Computed values

r2SCAN+rVV10 predicts that BaGaN (Pmma) has an orbital-resolved DOS at E<sub>F</sub> for Ba 5d (eV⁻¹ per Ba atom) of 0.12, an orbital-resolved DOS at E<sub>F</sub> for Ga 4s (eV⁻¹ per Ga atom) of 0.021, an orbital-resolved DOS at E<sub>F</sub> for Ga 4p (eV⁻¹ per Ga atom) of 0.16 and an orbital-resolved DOS at E<sub>F</sub> for N 2p (eV⁻¹ per N atom) of 0.15.